Within LAK + defect scattering theory, substitutional B (B_Ni) in the off-centre configuration in NiSi [Pnma] (remark: not checked against measurements) is found to have a Tr(Δρ0)/(3c) (c → 0) of 30.9 μΩ cm per at.%.

Within HSE06-D3(BJ)//r²SCAN+rVV10, the etch step (*Si)2(*SiI)SiI → (*Si)2SiI2 + *Si (I moving from its neighbour; once the site has reacted with 1 I2) on bare Si(100) slab with p(2×2) buckled dimer rows (1.18 nm^2 surface supercell) (remark: not checked against measurements; other bonds change too) is found to have a reaction energy (to the product, at the best site found) of 2.51 eV.

the fifth intermediate in the aqueous cleavage of the Si-N bond of Si(OH)-NH at a corner of the cage Si4(NH)6, whose other corners bear H (a cluster model of silicon nitride) by water (helped by H3PO4) (3 further explicit waters, etchant at 1 mol/L, associative path; at this point: adduct) was studied in B3LYP-D4/C-PCM, where its Si–N distance to the leaving group equals 2.057 angstrom.

wurtzite GaN with Sc on 16.7% of the cation sites ((0001) film at -2% biaxial strain, one quasi-random Ga40Sc8N48 cell) was studied in LDA (remark: not checked against measurements), where its √(C33^D/ρ) equals 7.88 km s⁻¹.

The reaction O-[C4H12NSi]* + Hf(OiPr)4 → O-Hf(OiPr)3* + [C4H12NSi]OiPr (Hf(OiPr)4 = tetraisopropoxohafnium) at a full inhibitor layer of bis(dimethylamino)dimethylsilane (bound by SiMe2(NMe2)2 + H* → SiC4H12N* + C2H7N; 2.1 per nm²), less one molecule per cell, on amorphous SiO2 with 4.1 OH per nm² (1.45 nm² cell) was studied in rev-vdW-DF2//r²SCAN+rVV10 (remark: not checked against measurements; one patch of a glass that a learned potential made; the reference layer relaxed to a lower form; the slab has a lower form), where its reaction energy from the separated reactants to the adsorbed products equals -0.78 eV and its ΔE, separated reactants → separated products equals 0.07 eV.

Within r²SCAN, AlN (wurtzite), Lu content 33.3% of cation sites ((0001) thin film under -2% biaxial strain, one quasirandom Al32Lu16N48 supercell) (remark: the same calculation in r2SCAN+rVV10 missed its lab check) is found to have an ordinary component of the high-frequency dielectric tensor, E ⊥ c of 5.00 and a high-frequency dielectric constant parallel to the c axis of 5.14.

Mo(C6H6)2 adsorbed on a full inhibitor layer of acetylacetone (enol) (bound by Hacac → C5H7O2* + ½ H2; 3.3 per nm²), less one molecule per cell, on clean Mo(110) surface (simulation cell cross-section 1.54 nm²) was studied in r²SCAN+rVV10 (remark: not checked against measurements; a structure isn't fully relaxed), where its molecular ΔE_ads (negative for binding) equals -0.81 eV.

A molybdenum dopant on a niobium site (Mo_Nb) in trigonal LiNbO3 (under the most favourable growth conditions for the dopant, Δμ_Mo = -0.58 eV and Δμ_Nb = -3.27 eV relative to the elemental phases) was studied in r²SCAN with HSE06 band edges (remark: not checked against measurements), where its E_f(q = +1, EF = E_VBM) equals -3.04 eV, its E_f(q = 0, EF = E_VBM) equals 0.69 eV, its E_f(q = -1, EF = E_VBM) equals 4.59 eV, its E_f(q = -2, EF = E_VBM) equals 8.65 eV and its energy of defect formation with the Fermi level at the gap centre equals -0.52 eV.